compound, space group, method, remark, result
AuInSnS3, Cmcm, r2SCAN+SOC, "The undoped crystal's own electrons and holes change the coefficient by 10 μV/K or more up to 10¹⁸ per cm³ at 900 K, and the second set's often at heavier doping and lower temperature too. Those values hang on the gap, and on giving electrons and holes the same relaxation time. r2SCAN usually makes a gap too narrow. HSE06 gives these bands a gap of 1.26 eV", "intrinsic σ/τ along the a axis at 600 K 0.0011 ×10¹⁸ per Ω m s; intrinsic σ/τ along the a axis at 900 K 0.038 ×10¹⁸ per Ω m s; conductivity-to-relaxation-time ratio (undoped, b direction, 600 K) 0.0018 ×10¹⁸ per Ω m s; conductivity-to-relaxation-time ratio (undoped, b direction, 900 K) 0.057 ×10¹⁸ per Ω m s; c-axis electrical conductivity per relaxation time σ/τ of the undoped material at 600 K 0.0011 ×10¹⁸ per Ω m s; c-axis electrical conductivity per relaxation time σ/τ of the undoped material at 900 K 0.035 ×10¹⁸ per Ω m s"
monoclinic Cu2MgSiSe2S2, No. 5, r2SCAN+SOC, -, undoped electrical conductivity over relaxation time at 900 K 0.00024 ×10¹⁸ per Ω m s
orthorhombic Ca3AsN, -, HSE06+SOC, -, "intrinsic σ/τ along the a axis at 900 K 0.00017 ×10¹⁸ per Ω m s; conductivity-to-relaxation-time ratio (undoped, b direction, 900 K) 0.00017 ×10¹⁸ per Ω m s; c-axis electrical conductivity per relaxation time σ/τ of the undoped material at 900 K 0.00016 ×10¹⁸ per Ω m s"
monoclinic ScSb3S6, No. 11, r2SCAN+SOC, "The undoped crystal's own electrons and holes change the coefficient by 10 μV/K or more up to 10¹⁸ per cm³ at 900 K, and the second set's often at heavier doping and lower temperature too. Those values hang on the gap, and on giving electrons and holes the same relaxation time. r2SCAN usually makes a gap too narrow. HSE06 gives these bands a gap of 1.38 eV", undoped electrical conductivity over relaxation time at 600 K 0.00054 ×10¹⁸ per Ω m s; undoped electrical conductivity over relaxation time at 900 K 0.019 ×10¹⁸ per Ω m s
epsilon-TaN, No. 189, r2SCAN+SOC, "The undoped crystal's own electrons and holes change the coefficient by 10 μV/K or more up to 10²⁰ per cm³ at 300 K, up to 10²¹ at 600 K and up to 10²¹ at 900 K, and the second set's often at heavier doping and lower temperature too. Those values, of which some even have their sign reversed, hang on the overlap, and on giving electrons and holes the same relaxation time. r2SCAN can close a real gap. HSE06 gives these bands no gap", intrinsic σ/τ along the a axis at room temperature 210 ×10¹⁸ per Ω m s; intrinsic σ/τ along the a axis at 600 K 210 ×10¹⁸ per Ω m s; intrinsic σ/τ along the a axis at 900 K 210 ×10¹⁸ per Ω m s; c-axis electrical conductivity per relaxation time σ/τ of the undoped material at room temperature 210 ×10¹⁸ per Ω m s; c-axis electrical conductivity per relaxation time σ/τ of the undoped material at 600 K 210 ×10¹⁸ per Ω m s; c-axis electrical conductivity per relaxation time σ/τ of the undoped material at 900 K 210 ×10¹⁸ per Ω m s
monoclinic SiTe2, No. 14, r2SCAN+SOC, "The undoped crystal's own electrons and holes change the coefficient by 10 μV/K or more up to 10¹⁸ per cm³ at 900 K, and the second set's often at heavier doping and lower temperature too. Those values hang on the gap, and on giving electrons and holes the same relaxation time. r2SCAN usually makes a gap too narrow. HSE06 gives these bands a gap of 1.17 eV", "σ/τ in the direction of maximum conductivity at zero doping and T = 600 K 0.0020 ×10¹⁸ per Ω m s; σ/τ in the direction of maximum conductivity at zero doping and T = 900 K 0.054 ×10¹⁸ per Ω m s; undoped σ/τ along the second-best conducting axis at 600 K 0.0014 ×10¹⁸ per Ω m s; undoped σ/τ along the second-best conducting axis at 900 K 0.036 ×10¹⁸ per Ω m s; undoped electrical conductivity normalised by relaxation time τ (third principal axis, 600 K) 0.0013 ×10¹⁸ per Ω m s; undoped electrical conductivity normalised by relaxation time τ (third principal axis, 900 K) 0.034 ×10¹⁸ per Ω m s"
CuAsO3, R-3, r2SCAN+SOC, "The undoped crystal's own electrons and holes change the coefficient by 10 μV/K or more up to 10²¹ per cm³ at 300 K, up to 10²¹ at 600 K and up to 10²¹ at 900 K, and the second set's often at heavier doping and lower temperature too. Those values, of which some even have their sign reversed, hang on the overlap, and on giving electrons and holes the same relaxation time. r2SCAN can close a real gap. HSE06 gives these bands a gap of 0.80 eV; The holes are so heavy that they may hop rather than move in bands, which the calculation assumes", intrinsic σ/τ along the a axis at room temperature 9.9 ×10¹⁸ per Ω m s; intrinsic σ/τ along the a axis at 600 K 19 ×10¹⁸ per Ω m s; intrinsic σ/τ along the a axis at 900 K 27 ×10¹⁸ per Ω m s; c-axis electrical conductivity per relaxation time σ/τ of the undoped material at room temperature 7.0 ×10¹⁸ per Ω m s; c-axis electrical conductivity per relaxation time σ/τ of the undoped material at 600 K 14 ×10¹⁸ per Ω m s; c-axis electrical conductivity per relaxation time σ/τ of the undoped material at 900 K 20 ×10¹⁸ per Ω m s
tetragonal copper magnesium tin selenide Cu2MgSnSe4, No. 82, HSE06+SOC, -, undoped electrical conductivity over relaxation time at 600 K 0.00052 ×10¹⁸ per Ω m s; undoped electrical conductivity over relaxation time at 900 K 0.020 ×10¹⁸ per Ω m s
orthorhombic strontium iridium boride SrIr2B2, No. 70, r2SCAN+SOC, "The undoped crystal's own electrons and holes change the coefficient by 10 μV/K or more up to 10²¹ per cm³ at 300 K, up to 10²¹ at 600 K and up to 10²¹ at 900 K, and the second set's often at heavier doping and lower temperature too. Those values hang on the overlap, and on giving electrons and holes the same relaxation time. r2SCAN can close a real gap. HSE06 gives these bands no gap", undoped electrical conductivity over relaxation time at room temperature 100 ×10¹⁸ per Ω m s; undoped electrical conductivity over relaxation time at 600 K 100 ×10¹⁸ per Ω m s; undoped electrical conductivity over relaxation time at 900 K 110 ×10¹⁸ per Ω m s
cubic ScCu4In intermetallic, No. 216, r2SCAN+SOC, "The undoped crystal's own electrons and holes change the coefficient by 10 μV/K or more up to 10²¹ per cm³ at 300 K, up to 10²¹ at 600 K and up to 10²¹ at 900 K, and the second set's often at heavier doping and lower temperature too. Those values hang on the overlap, and on giving electrons and holes the same relaxation time. r2SCAN can close a real gap. HSE06 gives these bands no gap", undoped electrical conductivity over relaxation time at room temperature 38 ×10¹⁸ per Ω m s; undoped electrical conductivity over relaxation time at 600 K 44 ×10¹⁸ per Ω m s; undoped electrical conductivity over relaxation time at 900 K 54 ×10¹⁸ per Ω m s
orthorhombic strontium bismuth oxide Sr2Bi2O7, No. 74, r2SCAN+SOC, "The undoped crystal's own electrons and holes change the coefficient by 10 μV/K or more up to 10¹⁸ per cm³ at 600 K and up to 10¹⁹ at 900 K, and the second set's often at heavier doping and lower temperature too. Those values, of which some even have their sign reversed, hang on the gap, and on giving electrons and holes the same relaxation time. r2SCAN usually makes a gap too narrow. HSE06 gives these bands a gap of 1.71 eV", undoped electrical conductivity over relaxation time at 600 K 0.0034 ×10¹⁸ per Ω m s; undoped electrical conductivity over relaxation time at 900 K 0.086 ×10¹⁸ per Ω m s
AgSbTe2, R-3m, HSE06+SOC, -, undoped electrical conductivity over relaxation time at room temperature 55 ×10¹⁸ per Ω m s; undoped electrical conductivity over relaxation time at 600 K 70 ×10¹⁸ per Ω m s; undoped electrical conductivity over relaxation time at 900 K 89 ×10¹⁸ per Ω m s